{"formula": "S at the bcc Mo Σ5 (210)[001] symmetric tilt GB", "case": "solute on the most highly compressed Mo site, 0.89 nm² of boundary per solute atom", "xc": "r2SCAN meta-GGA", "remark": "this method missed its lab check", "impurity segregation energy with respect to the substitutional position in bulk Mo (negative = attractive) [eV]": -1.12}
{"formula": "Si segregant at the Ta-terminated Mo(110)/WC-type TaN(0001) coincidence interface", "case": "most compressed Mo site substituted (one solute per 1.05 nm²), 15:14 commensurate cells, misorientation 0.4°, TaN strains 1.4% and -0.7%", "xc": "r2SCAN meta-GGA", "remark": "not checked against measurements; an idealized interface, with no sites tried inside the TaN", "impurity segregation energy with respect to the substitutional position in bulk Mo (negative = attractive) [eV]": 0.09}